Calculated properties

Q: What does HSE give for a sheet of GaSe (two layers, turned 180°, Se over Se)?
A: The ionisation energy is 6.11 eV.